Simulation summary

## CoNiAsP (space group P3m1, trigonal), m/n superlattice, m = 3, n = 3
r2SCAN meta-GGA results
mean atomic volume: 12.9 Å3/atom

## ZrWN2 (space group P-6m2), 4 + 4 superlattice
DFT (PBEsol) results
mean atomic volume: 11.0 Å3/atom

## ordered Al₀.₅Ga₀.₅N (space group Pmn2₁, orthorhombic), m/n superlattice, m = 2, n = 2
DFT (PBE) results
mean atomic volume: 11.2 Å3/atom

## La₂BiO₂ (space group I4/mmm, tetragonal)
MACE-MPA-0 (machine-learned potential) results
mean atomic volume: 23.6 Å3/atom